Li2ClI in I-42d; r2SCAN; formation enthalpy -1.8 eV/atom